Calculated properties

DFT-r2SCAN gives rhombohedral Mg4TiNb3N8 in R-3m a titanium electric field gradient (V_zz) of -1.68 ×10²¹ V/m², an electric field gradient asymmetry η at the titanium nucleus of 0.00, a magnitude of the Ti quadrupole coupling constant of 10.0 MHz, a frequency of the uppermost Ti NQR line of 2.15 MHz, a niobium electric field gradient (V_zz) of -3.01 ×10²¹ V/m² and an electric field gradient asymmetry η at the niobium nucleus of 0.41.
r2SCAN+rVV10 gives C10H24BrN2NaO5 in C2 a sodium electric field gradient (V_zz) of 0.50 ×10²¹ V/m², an electric field gradient asymmetry η at the sodium nucleus of 0.96, a magnitude of the Na quadrupole coupling constant of 1.26 MHz, a frequency of the uppermost Na NQR line of 0.718 MHz, a nitrogen electric field gradient (V_zz) of -0.30 ×10²¹ V/m² and an electric field gradient asymmetry η at the nitrogen nucleus of 0.60.